Simulation summary

SevenNet-l3i5 (machine-learned potential) run on tetragonal ordered Cs0.5K0.5AgF3 [I422] (remark: doubtful) finished: energy of mixing from CsAgF3 and KAgF3 in the I4/mcm structure = 2.288 meV/atom